Calculated properties

| Crystal | Symmetry | Case | Method | Result |
|---|---|---|---|---|
| Pd₄IrMg₅ | P4/mmm, no. 123 | Ni on the Ir site (Ni_Ir), 1 in 4 | DFT-PBEsol | energy of substitution 0.17 eV |
| hexagonal LaBr₃ | P6₃/m, no. 176 | (0001)-oriented surface, 11.1 Å film | DFT-PBEsol | γ_surf 0.34 J m-2 |